Computed values

Within transition-state theory with Eckart tunneling on r²SCAN-D4//ωB97X-D3(BJ), Ga(C₂H₅)₂(NH₂) + NH₃ → Ga(C₂H₅)(NH₂)₂ + C₂H₆ (gas-phase protonolysis) (remark: the same calculation in ωB97M-V missed its lab check on rates) is found to have a decadic logarithm of the reaction rate constant in cm³ per molecule per second at 100 °C in the high-pressure limit of -23.1, a decadic logarithm of the reaction rate constant in cm³ per molecule per second at 200 °C in the high-pressure limit of -21.1, a decadic logarithm of the reaction rate constant in cm³ per molecule per second at 300 °C in the high-pressure limit of -19.7 and a decadic logarithm of the reaction rate constant in cm³ per molecule per second at 400 °C in the high-pressure limit of -18.7.
Within rev-vdW-DF2, Ru(acac)3 adsorbed on Ru(0001) precovered with 5.0 CH3 per nm² (1.59 nm² cell, acac: acetylacetonate) is found to have a q_Bader(ads) of -1.04 e, a ΔΦ_ads of -0.21 eV and a highest-frequency harmonic mode of the adsorbate of 3102 cm^-1.
hydrolytic Si–O scission aided by NH₃(aq) in the Si(CH₃)₂(OH)-OSi(OH)₃ cluster representing a low-k SiCOH dielectric (3 further explicit waters, etchant at 1 mol/L, associative path) was studied in LC-ωPBE-D3(BJ)/SMD//B3LYP-D4 (remark: this method missed its lab check; the change with temperature is unreliable), where its log10 of the per-bond transition state theory rate in s⁻¹ at 80 °C in 1 M etchant equals -2.5.
Within r2SCAN, an O atom (bonded to 3 In; 1.61 Å from the defect) at interstitial H (charge +1; as a hydroxyl; nearest metals In at 2.6 Å, In at 2.7 Å, In at 2.8 Å, In at 2.9 Å and In at 3.0 Å) in amorphous In-Zn oxide (In:Zn = 2:1) (remark: not checked against measurements; a learned potential made the glass; without the cell's charged background, about 0.2 eV higher per unit of positive charge; with the core hole its sign may differ) is found to have an initial-state O 1s core-level shift (CLS) from the mean O binding energy in the defect-free film of -0.06 eV and an O 1s BE shift (initial state only, same atom, defective minus pristine) of 0.17 eV.
Within RPBE, diffusion of the interstitial H along the Σ9 (221)[1-10] symmetric tilt grain boundary in fluorite CoSi2 (remark: not checked against measurements) is found to have a segregation energy referenced to the identical defect in bulk CoSi₂ (negative values favor segregation) of -0.63 eV.
Substitutional magnesium on the hafnium site next to substitutional carbon on the oxygen site in monoclinic HfO₂ (space group P2₁/c) (charge 0, spin 1, on the O site with 3 Hf at a mean 2.08 Å, about C1 symmetry, nucleus: O with 3 Hf at 2.13 to 2.18 Å and 1 Mg at 2.29 Å, 2.68 Å from the atom with the most spin) was studied in DD-PBE0 on HSE06 geometries (remark: the ground state is unsure), where its a_iso(¹⁷O) equals -11.2 MHz, its anisotropic part b of the ¹⁷O hyperfine interaction (A∥ = a_iso + 2b) equals -2.71 MHz, its ¹⁷O C_Q equals 0.96 MHz and its local spin population from Voronoi analysis equals 0.042 electrons.
Within r2SCAN, Pt₂Si (space group I4/mmm) (remark: not checked against measurements) is found to have a bulk ballistic G/A along [11̄0] (T = 300 K) of 0.539 ×10¹⁵ S/m².
The etch step (*O)3Si(OH) + HF(g) + HF(g) → (*O)2SiF(OH) + *OH + HF(g) (HF breaking the Si-O back bond, with a second HF as the proton's relay) on α-quartz SiO₂(101̄0) at 7.6 vicinal silanol groups/nm² (1.31 nm² cell) was studied in HSE06-D3(BJ)//r²SCAN+rVV10 with a ωB97M-V cluster correction (remark: not checked against measurements; a better way to the gas may need less), where its desorption energy of the gas-phase product equals 0.71 eV.
Within r2SCAN, V_O + N near the interface of a-SiO₂ on a-InGaZnO₄ (6.3 Å into the amorphous InGaZnO4 from interface 2) (remark: one site in one model; an unsure charge correction; a lower structure may be missing; includes a wider rearrangement of the stack; not checked against measurements) is found to have a nitrogen binding energy (positive when bound, relative to the free atom) for a charge-conserving reaction at q = +2 of 2.29 eV.
Within harmonic transition-state theory on rev-vdW-DF2, the surface step Co(CO)(NO)(ads) → Co(NO)(ads) + CO(ads) on Al/Co-terminated CoAl(110) with a preadsorbed O coverage of 11.0 nm⁻² (0.91 nm² cell) (remark: this method missed its lab check on clean surfaces' barriers; the surface itself rearranges; the layer rearranges into a higher form than its reference, and a lower one may exist; the program warned about an electronic state) is found to have a common logarithm of the rate constant of the back reaction in s⁻¹ per site, at 300 °C and unit coverages of 3.9.
the fragmentation of surface-bound Si₃H₈ into surface-bound SiH₃SiH₂ and SiH₃ on CoSi(100) with Co/Si termination and a pre-existing Si adlayer of 13.7 atoms nm⁻² (1.17 nm² cell) was studied in harmonic transition-state theory on optB88-vdW//rev-vdW-DF2 (remark: the same calculation in rev-vdW-DF2 missed its lab check on clean surfaces' barriers), where its log10 of the forward rate constant in s⁻¹ at 200 °C equals 0.9, its log10 of the forward rate constant in s⁻¹ at 300 °C equals 2.9, its log10 of the forward rate constant in s⁻¹ at 400 °C equals 4.3, its common logarithm of the rate constant of the back reaction in s⁻¹ per site, at 300 °C and unit coverages equals -7.9 and its log10 of the fraction of gas-phase collisions with the surface that lead to reaction at 300 °C equals -7.9.
a Si dangling bond (backed by three C) near the interface of SiO2 on 4H-SiC(1-100) (0.2 Å into the 4H-SiC from interface 1, total charge 0, reaction: Si• + HF → Si-F + H) was studied in HISS + transition-state theory with a kT/h prefactor (remark: one path at one site in one model; the released atom ends up bonded, not free; a higher saddle may be missing; not checked against measurements), where its log₁₀ of the forward reaction rate (s⁻¹) including zero-point energy at 125 °C equals 0.5 and its log₁₀ of the forward reaction rate (s⁻¹) including zero-point energy at 400 °C equals 5.8.
Within r2SCAN, substitutional Mo (for Al) at the NiAl/wurtzite-AlN (110)/(0001̄) coincidence interface, AlN N-terminated (substituting for Al 2.8 Å from the interface plane, one solute atom per 0.93 nm², matched at 8:11 surface cells, rotated by 12.4°, AlN strained by 3.7% and -2.7%) (remark: not checked against measurements; an idealized interface, with no sites tried inside the AlN) is found to have an energy change on moving the solute from a substitutional site in bulk NiAl to the segregation site of -0.39 eV.
AlBr₃* → AlBr₂* + Br* on the Al-terminated D0₂₃ ZrAl₃(110) surface was studied in RPBE//rev-vdW-DF2 (remark: this method puts whole depositions too far uphill), where its ΔE_rxn (species adsorbed separately) equals -0.21 eV.
Within r2SCAN, Ta substituting for W at the (112)[1-10] symmetric tilt grain boundary in C11b WSi2 (one solute atom per 0.82 nm²) (remark: not checked against measurements) is found to have a segregation energy at the most stable site, relative to a substitutional site in bulk WSi₂ (negative = favorable segregation) of -0.66 eV.
Substitutional arsenic on the lanthanum site in C-type La₂O₃ (on the 8a site with 6 O neighbours at a mean 2.45 Å) was studied in DD-RSH-CAM (remark: a further charge may be stable), where its most positive thermodynamically stable charge state equals 2 e and its lowest value of q among the stable charge states equals 0.00 e.
the surface step chd* → cyclo[CH₂CHCHCHCHCH]* + H* on the Mo(110) surface carrying 5.3 preadsorbed I per nm² (1.12 nm² cell, chd: 1,3-cyclohexadiene) was studied in RPBE//rev-vdW-DF2 (remark: the layer rearranges into a higher form than its reference, and a lower one may exist; any barrier to entering the layer is left out), where its transition-state energy relative to the gas-phase reactant equals 2.08 eV.
Within CCSD(T)//ωB97X-D3(BJ), gaseous SiBr(OMe)3 (name: bromotrimethoxysilane) (remark: not checked against measurements; the ion is at best metastable) is found to have an adiabatic electron affinity EA_ad of -0.52 eV and a negative-ion vertical detachment energy of 1.89 eV.
An O atom (bonded to 2 In and 1 Ga; 2.87 Å from the defect) (the lower in coupling of 2 such) at interstitial H (charge -1; as H on metal; nearest metals Ga at 1.6 Å, In at 2.1 Å, In at 2.6 Å, In at 3.2 Å and In at 3.5 Å) in amorphous InGaO_x (In/Ga = 2/1) was studied in HSE06 on r²SCAN geometries (remark: such values missed their lab check; a learned potential made the glass; usually not the lowest form at this charge), where its ¹⁷O quadrupolar coupling constant C_Q equals 4.67 MHz.
Within r²SCAN+rVV10, a 2-atom Sb cluster on bare C54 TiSi₂, (001) face (lowest form found, including any reaction with the surface) (remark: it reacts with the surface, and a lower structure may well be missing; the thin slab distorts; the surface is metastable, as it has a lower form) is found to have a shortest Sb-Sb internuclear distance in the cluster of 3.30 Å, a closest contact with a surface Si atom of 2.57 Å, a cluster net charge from Bader analysis of -0.76 e, a net Hirshfeld spin moment of the cluster of 0.0 μ_B and a cluster–substrate binding energy excluding the relaxation of the detached cluster (positive = bound) of 6.07 eV.
Within LDA, B1-phase Al₀.₆₇Sc₀.₃₃N with Mg occupying 8.33% and Si occupying 8.33% of cation sites (stress-free, one quasi-random Al24Sc16Si4Mg4N48 cell) (remark: not checked against measurements) is found to have a lattice constant a of 4.184 Å.
vacancy-compensated In-doped Pca2₁ HfO₂, In on 6.25% of cation sites and vacancies on 1.56% of O sites ((001) film at -2% biaxial strain, one quasi-random Hf30In2O63 cell, lowest unconstrained path found for polarization reversal in 32 formula units) was studied in HSE06 on r²SCAN+rVV10 geometries (remark: not checked against measurements), where its ΔE_sw (switching barrier) equals 41.1 meV per formula unit.
the reaction RhO(Cp)* → RhO* + (Cp)* on Rh(100) was studied in harmonic transition-state theory on RPBE//rev-vdW-DF2, where its common logarithm of the rate constant of the back reaction in s⁻¹ per site, at 300 °C and unit coverages equals 4.5.
Within optB86b-vdW, an antiparallel bilayer of CdI2-type ZnBr2 on SnSe2 in AbC CbA stacking (sites lettered from the bottom, anions in capitals, strained to a common lattice) (remark: not checked against measurements) is found to have a potential step ΔV (upper minus lower vacuum) of 61.6 mV.